Simulation summary

GeSn₂N₄ (P2₁/m)
functional: DFT (PBEsol)
electron band mass: 0.13 mₑ

K2Ag2SeTe (P4mm)
functional: DFT (PBEsol)
electron band mass: 0.12 mₑ

Ruddlesden-Popper Ba₃Zr₂S₇ (I4/mmm), -2.4% (001) biaxial strain
functional: DFT (PBE)
electron band mass: 0.22 mₑ

Zn5HgTe6 (P3m1)
functional: BLYP
electron band mass: 0.07 mₑ

CdZnTe₂ (P3m1)
functional: DFT (PBE)
electron band mass: 0.07 mₑ

Al2TaNbS8 (C2), -3% biaxial strain in the (001) plane
functional: DFT (PBEsol)
electron band mass: 0.79 mₑ

Sr₂ZrSnO₆ (P4/m), (001)-plane biaxial strain: +2%, cell clamped out of plane
functional: DFT (PBEsol)
electron band mass: 0.43 mₑ

Cu₂ClBr (P3m1), -0.8% (0001) biaxial strain
functional: GFN1-xTB (tight binding)
electron band mass: 0.37 mₑ

ZrPtS4 (P2/m), -0.75% biaxial strain in the (100) plane
functional: rev-vdW-DF2
electron band mass: 0.42 mₑ

Sn2Ge2SeTe3 (Cm)
functional: AM05
electron band mass: 0.22 mₑ

Ba2SrTi3O9 (P-3m1)
functional: r2SCAN+rVV10
electron band mass: 0.62 mₑ

GaTiTaO₆ (P4₂nm), under 5 GPa pressure
functional: DFT (PBE)
electron band mass: 1.02 mₑ

Sc₃Ga₂AlN₆ (Cm), under 16 GPa pressure
functional: DFT (PBE)
electron band mass: 0.69 mₑ

HfGeN₂ (C2/m)
functional: DFT (PBEsol)
electron band mass: 0.41 mₑ

Sn₃N₄ (tin nitride) (P31c)
functional: DFT-LDA
electron band mass: 0.10 mₑ

MgCd₂Se₃ (Imm2)
functional: DFT (PBE)
electron band mass: 0.12 mₑ

Si₂GeO₆ (C222), uniaxial [100] strain of -1%
functional: PBEsol+D3
electron band mass: 1.63 mₑ

Sc2Cd3SnO8 (Cm), +2% uniaxial strain along [001]
functional: revTPSS
electron band mass: 0.29 mₑ

SiGe₅N₈ (I4̄), +2% (001) biaxial strain
functional: DFT (r2SCAN)
electron band mass: 0.23 mₑ

ZnSn₃O₄ (P4mm)
functional: rVV10
remark: doubtful
electron band mass: 0.72 mₑ

GeSi₉ (R3m), uniaxial [11̄00] strain of +2%
functional: GFN1-xTB (tight binding)
electron band mass: 0.34 mₑ

titanium dioxide(B) (C2/m)
functional: DFT (PBE)
electron band mass: 1.95 mₑ
expt.: TiO2 (anatase, I41/amd): electron mass = 1 m_e (approximate)

HfSiO4 (P2), +4.5% shear strain between [001] and [010]
functional: DFT (PBEsol)
electron band mass: 0.60 mₑ

ZrSnGeSi₃N₈ (R3m), +2.4% [0001] uniaxial strain, lateral dimensions fixed
functional: DFT-LDA
electron band mass: 0.17 mₑ

Mg₂AlTaO₆ (P4/mmm)
functional: DFT (PBEsol)
electron band mass: 0.33 mₑ

tetragonal lead titanate, uniaxial [110] strain of -1.6%
functional: DFT (PBEsol)
remark: doubtful
electron band mass: 0.86 mₑ

MgGeO₃ (magnesium metagermanate) (R32), (0001)-plane biaxial strain: +2.4%, cell clamped out of plane
functional: DFT (PBEsol)
electron band mass: 0.28 mₑ

Cs2Pb2ClBr5 (Fmm2), -1.6% biaxial strain in the (010) plane
functional: DFT (PBEsol)
electron band mass: 0.23 mₑ

MgZr₂O₅ (Cmcm), +1.5% (001) biaxial strain
functional: DFT (PBEsol)
electron band mass: 1.68 mₑ

SiTe₂ (silicon ditelluride) (I4̄2d)
functional: GLLB-SC
electron band mass: 0.39 mₑ

Sn₂S₃Se (P3m1)
functional: rev-vdW-DF2
electron band mass: 0.34 mₑ

GaY₄N₅ (R3m)
functional: optB86b-vdW
electron band mass: 0.21 mₑ